Within r2SCAN + SOC, BiAlIrO6 [P-31c] is found to have an anisotropy constant K of 15.2 MJ/m³ and a magnetocrystalline energy of 10 meV per magnetic atom. Within r2SCAN + SOC, Mn3Fe3Si2 [No. 160] is found to have an anisotropy constant K of -1.64 MJ/m³ and a magnetocrystalline energy of -0.16 meV per magnetic atom.